Sc2SnO5 (space group C2/c)
functional: r²SCAN+rVV10
volume: 12 Å³/atom